Computed values

- CoO in P63mc, (10-10) surface, 9.3 Å film: r2SCAN (remark: not the ground state; doubtful) work function 5.8 eV; vs experiment: CoO (Fm-3m): work function 4.6 eV (photoemission spectroscopy)
- La₂PdGa₁₀, film, in (101) orientation,, film thickness ~13 Å, plane indexed on the ordered lattice, Al replacing the outermost Ga atoms: HSE12s work function 4.1 eV
- MnPd₁₄Ga in No. 123, neutral Pd vacancy (site 4 of 5), periodic cell with 32 atoms: PBEsol density of states within about 0.4 eV of the Fermi level 1.178 states/eV per atom, spin polarisation near the Fermi level 5.54 %, largest spin moment on one atom 3.910 μB
- Zr₄MoIr₃ in No. 139, Ru at the Ir position (site 2 of 2), 1 of 12 replaced: HSE06 (remark: doubtful: it includes the strain energy of another functional's geometry) substitution energy 0.2 eV
- NaZr₃O₆ in No. 8: PBEsol energy of formation -3.1 eV/atom
- YLuGe2O7 in C2: MACE-MPA-0 (machine-learned potential) energy of formation -2.8 eV/atom
- Ti₂WIn in No. 123, neutral W-on-Ti antisite defect, 32-atom cell, chemical potentials of the pure elements: r2SCAN+SOC defect formation energy 0.9 eV
- HfTa₂Mn₃ in No. 123: r2SCAN+rVV10 net moment 0.1 μB/atom
- Ra₂YMoO₆ in No. 225, (110) surface, film thickness 11.9 Å: HSE06 (remark: doubtful: it includes the strain energy of another functional's geometry) surface energy 1.1 J/m2
- CoPtF₆ in No. 148, (101̄0) surface, film thickness 7.2 Å: r2SCAN+rVV10 largest spin moment on one atom 2.947 μB
- Ti₂NbPt₃ in No. 74, (001) surface, film thickness 17.7 Å: PBEsol surface energy 2.6 J/m2
- LiZrPdAl in No. 216, Na at the Li position, 1 of 8 replaced: DD-RSH-CAM calculated widest gap near the Fermi level 0.818 eV, calculated gap between filled and empty levels 0.818 eV
- RhAsS in P213, (110) surface, 4.1 Å film: HSE06 electron affinity 4.9 eV
- La₂Rh₄AlGe₃ in No. 115, neutral Rh-on-Ge antisite defect (5-fold site), 30-atom cell, chemical potentials of the pure elements: r2SCAN defect formation energy 1.8 eV
- ZrTiMoPd in F-43m, (110) surface, 6.8 Å film: HSE06 calculated band gap 0.0 eV
- Zr₃AlC in No. 63, neutral Al-on-Zr antisite defect (14-fold site), periodic cell with 30 atoms: r2SCAN density of states within about 0.4 eV of the Fermi level 0.625 states/eV per atom
- Sn₂GeSeTe₂ in No. 156, Bi at the Se position (next to 6 Sn), 1 of 6 replaced: PBEsol substitution energy 1.3 eV
- FrLuS₂ in No. 194, (112̄0) surface, film thickness 6.0 Å: PBEsol ionization energy 3.8 eV
- Ba₅LaO₆ in No. 12, neutral Ba vacancy (site 1 of 3), periodic cell with 36 atoms: r2SCAN density of states within about 0.4 eV of the Fermi level 0.125 states/eV per atom
- La₃Co₃Bi in No. 176, (0001) surface, film thickness 6.3 Å: SevenNet-l3i5 (machine-learned potential) surface energy 0.7 J/m2
- Hf₂V₃Co in No. 166: rev-vdW-DF2 (remark: doubtful: the average over energy may be far from the value at the Fermi level itself, and can even change the other way) density of states within about 0.4 eV of the Fermi level 1.070 states/eV per atom
- W₃VS₇Se in No. 156, Sb at the Se position, 1 of 4 replaced: rVV10 density of states within about 0.4 eV of the Fermi level 0.258 states/eV per atom, spin polarisation near the Fermi level -18.21 %, net spin moment of the cell 3.03 μB, largest spin moment on one atom 0.744 μB
- Sn6SiO8 in I-4m2, Se substituting for Sn, 1 in 12: PBEsol substitution energy 2.3 eV
- Rh4Co5 in I4/mmm, (110) surface, 10.8 Å film: rMS-RPBEl (remark: doubtful: it includes the strain energy of another functional's geometry) surface energy 2.1 J/m2